AlTi (P4/mmm), freestanding (110) thin film (t = 2.95 nm), 21-atomic-layer film, symmetric Al termination, indexed in the four-atom cell setting by DFT-r2SCAN (remark: magnetic here, unlike the bulk, perhaps spuriously) => relaxed d_1,2 (top layer = 1) 1.294 angstrom, relaxed d_2,3 (top layer = 1) 1.418 angstrom, relaxed d_3,4 (top layer = 1) 1.423 angstrom
ZrHfO4 (Pc), (Sc_{Hf} + H_{i}) complex, polar orthorhombic phase, Hf and Zr in alternate (001) planes, charge -1, spin 1/2, about C1 symmetry, nucleus: H with 1 O at 1.00 Å, 1 Sc at 2.36 Å and 1 Hf at 2.42 Å, part of the defect, 2.6 Å from the atom with the most spin by DD-PBE0 on HSE06 geometries (remark: this charge is never the stable one) => isotropic hyperfine constant a of the ¹H nucleus 7.61 MHz, electron–nuclear dipolar coupling A_dip of ¹H (A∥ = A_iso + 2A_dip) 16.8 MHz, net spin within the atom's Voronoi cell 0.193 electrons
reaction CuH* + H* → Cu* + H2* on Al/Cu-terminated θ-CuAl2(101) by optB88-vdW//rev-vdW-DF2 (remark: this method puts whole depositions too far uphill) => ΔrE for separately adsorbed species 0.26 eV
Ga-Zn-O in the amorphous phase (Ga:Zn at. ratio 1:2), O atom (neighbours Zn at 1.81 Å (which has 3 O), Ga at 1.86 Å (4 O), Zn at 1.99 Å (4 O); 2.44 Å from the defect) at an O vacancy (charge +2; the missing O was bonded to 1 Ga and 3 Zn; nearest metals Ga at 2.1 Å, Zn at 2.4 Å, Zn at 2.4 Å, Zn at 2.6 Å and Zn at 3.3 Å) by r²SCAN ΔSCF (remark: not checked against measurements; a learned potential made the glass; includes a lasting rearrangement of the glass; without the cell's charged background, about 0.2 eV higher per unit of positive charge) => O 1s XPS binding energy shift vs. the mean over O atoms in the defect-free film -0.42 eV
CH2-bridged OSG (SiCOH) with CH2 at 25% of the bridging sites (modeled as Si32C16O48H32), reaction Si-C + CH3OH → Si-OCH3 + H-C of one molecule with one Si-C bond, single site chosen for a low-energy transition state: bond length 1.86 Å, Si under attack with 3 O and 1 C neighbors, departing C with 2 H and 2 Si neighbors and angles to the bond of 108°, 111° and 114° by PBE0-D3(BJ) on r²SCAN+rVV10 geometries (remark: the glass is a bond-switching model) => theoretical Γ-point band gap of the cell before the molecule is introduced 7.01 eV, theoretical Γ–Γ gap of the periodic cell at the reactant-complex geometry 7.07 eV, theoretical gamma-point energy gap of the simulation cell at the TS geometry 6.85 eV, theoretical supercell band gap at Γ in the product state 7.07 eV
wurtzite AlN (P63mc), Li on Al's site next to Y on Al's site, charge -1, spin 1/2, about Cs symmetry, nucleus: Al with 4 N at 1.84 to 1.91 Å, 4.67 Å from the atom with the most spin, mean of 2 alike by PBEsol on HSE06 geometries (remark: the isotropic part lacks core polarization) => isotropic hyperfine parameter a for ²⁷Al 1.37 MHz, ²⁷Al anisotropic hyperfine constant b (A∥ = a + 2b) 1.45 MHz
substrate-free HfO2 film with a thickness of 3 cation layers, cut parallel to the (001) plane of the polar Pca21 crystal, polar along c, 1×2 lateral cell, O²⁻ excess on the positive face and equal deficit on the negative face, each 1 per 52 Å² by r²SCAN+rVV10 (remark: not checked against measurements; the bare film is only metastable; it may have no barrier to the lower form; only metastable) => reaction energy per pair of charges placed on the surfaces, relative to the clean slab (negative if favourable) -2.078 eV, change in ionization potential relative to the bare film (from the bulk VBM, averaged over both surfaces) 0.60 eV
gaseous Sn(SiCl3)Cl3, name: trichloro(trichlorosilyl)tin by binary-encounter-Bethe (BEB) theory on G0W0 levels//ωB97X-D3(BJ) (remark: not checked against measurements) => electron energy at which the ionization cross section peaks 68 eV